r2SCAN predicts that Zr5NiSb3(10-10) surface [P63/mcm, No. 193] (no spin) has a surface formation energy of 1.16 J/m^2.
r2SCAN gives CaZnGe(10-14) surface [P63/mmc, No. 194] a surface formation energy of 0.96 J/m^2.
r2SCAN predicts that CaS3(211) surface [P-421m, No. 113] has a surface formation energy of 0.34 J/m^2.
r2SCAN gives Nd4MgIr(511) surface [F-43m, No. 216] a surface formation energy of 1.03 J/m^2.
r2SCAN+U gives honeycomb layered Na3BiNi2O6(11-1) surface a surface formation energy of 1.01 J/m^2.
r2SCAN+D4 predicts that TiSe3(100) surface [P21/m, No. 11] has a surface formation energy of 0.24 J/m^2.
r2SCAN predicts that the (11-22) surface of HfTi2 [P6/mmm] has a surface formation energy of 2.08 J/m^2.
r2SCAN predicts that Ca3Cu2Al7(10-11) surface [R-3m, No. 166] has a surface formation energy of 1.07 J/m^2.